Cu2ScS3 [C2/m]; r2SCAN; nearest-neighbour Cu–S distance: 2.23 Å; nearest-neighbour Sc–S distance: 2.49 Å
C8H7IO3 [P-1]; r2SCAN+rVV10; nearest-neighbour H–O distance: 0.98 Å; nearest-neighbour C–H distance: 1.08 Å; nearest-neighbour C–O distance: 1.22 Å; NN C–C separation: 1.39 Å; nearest-neighbour C–I distance: 2.10 Å
Zr3Tc2Au [P4/mmm]; r2SCAN; nearest-neighbour Zr–Tc distance: 2.79 Å; nearest-neighbour Zr–Au distance: 2.98 Å
Sr2Au4GaSi3 [P-4m2]; r2SCAN; nearest-neighbour Au–Si distance: 2.49 Å; nearest-neighbour Au–Ga distance: 2.60 Å; nearest-neighbour Sr–Si distance: 3.35 Å